DFT results

Within LDA, rhombohedral Mo3As2P (#155) is found to have a density of states within about 0.4 eV of the Fermi energy of 0.464 states/eV per atom.
Within r2SCAN, a zirconium-on-yttrium substitution (ZrY) (next to 12 Y) in hexagonal CaY3 intermetallic (#187) (substituted fraction x = 1/27) is found to have a density of states within about 0.4 eV of the Fermi energy of 1.554 states/eV per atom.